Task: estimate the PBEsol result for intermetallic Ta2Al (P63/mmc).
Answer: lowest zone-center optical phonon frequency (negative if imaginary) 24.53 1/cm

Task: estimate the r2SCAN+D3(BJ) result for Y5N4 (R-3m).
Answer: lowest zone-center optical phonon frequency (negative if imaginary) 65.11 1/cm

Task: estimate the HISS result for γ-TiAl (-2% [001] uniaxial strain).
Answer: lowest zone-center optical phonon frequency (negative if imaginary) 296.6 1/cm

Q: What does r2SCAN give for Cr3Al (Pm-3n) (on the lattice of Cr3Si)?
A: The lowest zone-center optical phonon frequency (negative if imaginary) is 193.9 1/cm.

Q: What does r2SCAN+D3(BJ)-ATM give for Al2SnSe (I-42d) (+3% biaxial strain in the (110) plane)?
A: The lowest zone-center optical phonon frequency (negative if imaginary) is 74.01 1/cm.

Task: estimate the r2SCAN+D3(BJ) result for C2F4 (P21/c) (at 1 GPa).
Answer: lowest zone-center optical phonon frequency (negative if imaginary) 66.09 1/cm

Task: estimate the MACE-MPA-0 (machine-learned potential) result for Pb2GeSn (Pmm2).
Answer: lowest zone-center optical phonon frequency (negative if imaginary) 16.93 1/cm

Task: estimate the r2SCAN result for Ga3AsSb2 (P3m1).
Answer: lowest zone-center optical phonon frequency (negative if imaginary) 44.26 1/cm, κ_l,avg (300 K) 21.74 W m-1 K-1, lattice thermal conductivity perpendicular to the c axis at room temperature 22.25 W m-1 K-1, lattice thermal conductivity parallel to c (300 K) 20.73 W m-1 K-1 and κ_l,avg (300 K, no isotope scattering) 22.19 W m-1 K-1

Task: estimate the MACE-MPA-0 (machine-learned potential) result for NaGeSb (P63mc).
Answer: lowest zone-center optical phonon frequency (negative if imaginary) 30.66 1/cm

Q: What does MACE-MPA-0 (machine-learned potential) give for intermetallic IrRh4Al5 (P4/m)?
A: The lowest zone-center optical phonon frequency (negative if imaginary) is 102.3 1/cm.

Q: What does GFN1-xTB (tight binding) give for Al4NAs2P (P3m1)?
A: The lowest zone-center optical phonon frequency (negative if imaginary) is 34.29 1/cm.

Q: What does PET-MAD-S 1.6 (machine-learned potential) give for intermetallic SrCaCd2 (Fm-3m)?
A: The lowest zone-center optical phonon frequency (negative if imaginary) is 64.11 1/cm.

Task: estimate the PET-OMat-S (machine-learned potential) result for ε-TaN (P-62m).
Answer: lowest zone-center optical phonon frequency (negative if imaginary) 154.9 1/cm

Q: What does PET-OMAD-S (machine-learned potential) give for the cesium silver rhodium hydride Cs2AgRhH6 (P-3m1)?
A: The lowest zone-center optical phonon frequency (negative if imaginary) is 29.89 1/cm.

Q: What does PBEsol give for NaSbS2 (R3m)?
A: The lowest zone-center optical phonon frequency (negative if imaginary) is 79.11 1/cm.

Task: estimate the PET-OMAD-S (machine-learned potential) result for orthorhombic NiGe (Pnma) (+2% [001] uniaxial strain).
Answer: lowest zone-center optical phonon frequency (negative if imaginary) 99.04 1/cm